DFT results

With DD-RSH-CAM, we obtain for InSnF₅ (Immm) ((001) biaxial strain, ε = -1.5%) a computed minimum vertical band gap of 5.701 eV. With r2SCAN+rVV10, we obtain for Cd₃Zn₃Te₅Se (Cm) a CBM effective mass of 0.39 m_e. With GFN1-xTB (tight binding), we obtain for SnSi₅ (I4̄m2) (uniaxially strained by +2.4% along [110]) a strain-induced change in total energy of 3.160 meV atom⁻¹ and a σ (uniaxial, tension positive) of 1.853 GPa. With DFT-PBEsol, we obtain for Ag3TiRh4 (P4/mmm) a bulk modulus of 192 GPa. Calculations on Al₂CO (R3̄m) (P = 3 GPa) with DFT (r2SCAN) yield a lowest q = 0 optical phonon frequency ν_opt (minus sign if imaginary) of 157.3 cm⁻¹, an average lattice thermal conductivity at room temperature of 18.26 W/(m·K), a κph(300 K) perpendicular to the c axis of 19.10 W/(m·K) and an average lattice thermal conductivity of the isotopically pure crystal at room temperature of 18.27 W/(m·K). Calculations on CdZnTe₂ (Pmc2₁) (applied [100]–[001] shear of +4.5%) with mBJ yield a computed bandgap energy of 1.9 eV. With PET-OMAD-S+D3(BJ) (machine-learned potential), we obtain for CdHgS₂ (P3m1) (periodic 2/2 multilayer) an average lattice thermal conductivity at room temperature of 1.144 W/(m·K), a κph(300 K) perpendicular to the c axis of 1.368 W/(m·K), a c-axis κ_lat at room temperature of 0.696 W/(m·K) and an average lattice thermal conductivity of the isotopically pure crystal at room temperature of 1.158 W/(m·K). With DFT-PBEsol, we obtain for BeCuAgGeSe4 (I-4) (remark: without LO-TO splitting) a highest-frequency Γ mode without LO–TO splitting of 486 cm⁻¹. With DFT-PBEsol, we obtain for Na₂MnSnI₆ (R3) a CBM effective mass of 0.81 m_e. With SevenNet-l3i5 (machine-learned potential), we obtain for Zr₂Ni₂Sn (Cmmm) ((010) biaxial strain, ε = -0.75%) a strain-induced change in total energy of 0.910 meV atom⁻¹ and a ⟨σ∥⟩ (tension positive) of -1.099 GPa. With DFT-PBEsol, we obtain for HfAsSb (P4/nmm) an elastic stiffness coefficient c33 of 186.6 GPa, an elastic stiffness coefficient c44 of 19.54 GPa, a Hill-averaged Poisson ratio of 0.339, a longitudinal wave speed cL in a polycrystal of 3.986 km/s, a S-wave velocity of the polycrystalline material of 1.965 km/s and an elastic Debye temperature θD of 236.4 K. With DFT (r2SCAN), we obtain for Mn2Fe2Ni (I4mm) (+1% uniaxial strain along [001], other dimensions held) an average nearest-neighbour interatomic distance of 2.522 Å, a d_min(Fe–first shell) of 2.451 Å and a longest Fe bond length in the first coordination shell of 2.628 Å. Calculations on Ca₂IrAgN (P4/mmm) with DFT-PBEsol yield an electronic density of states near the Fermi level (within about 0.4 eV) of 0.382 states/eV per atom and a max. Γ phonon freq. (computed cell) of 929.7 cm⁻¹. Calculations on Ta₂GaC MAX phase ((0001) biaxial strain, ε = +2.4%) with DFT-PBEsol yield a lowest q = 0 optical phonon frequency ν_opt (minus sign if imaginary) of 64.06 cm⁻¹. With DFT (r2SCAN), we obtain for orthorhombic MgSiN2 (Pna21) (+0.75% biaxial strain in the (100) plane) a longest Mg bond length in the first coordination shell of 2.135 Å and an out-of-plane strain ε⊥ for the (100) orientation of -0.503 %. With BLYP, we obtain for SrZnC₂O₆ (R3̄) ((101̄0) biaxial strain, ε = +0.75%) an atomic volume of 13 Å³ per atom.